Computed values

We ran RPBE on Ni substituting for Al at the Σ9 (221)[1-10] symmetric tilt grain boundary in CsCl-type NiAl (one antisite atom per 0.74 nm²) (remark: not checked against measurements) and found that its minimum segregation energy over all sites, relative to a substitutional site in bulk NiAl (negative if bound) is -0.25 eV.

When Si substituting for Al at the coincidence interface of NiAl(110) with Ru(0001) (substituting on the most open Al site, one solute atom per 0.93 nm², matched at 8:15 surface cells, rotated by 30°, Ru strained by -0.2% and -2.2%) is calculated with DFT (r2SCAN) (remark: not checked against measurements; an idealized interface, with no sites tried inside the Ru), the segregation energy relative to a substitutional site in bulk NiAl (negative = favorable segregation) is -0.23 eV.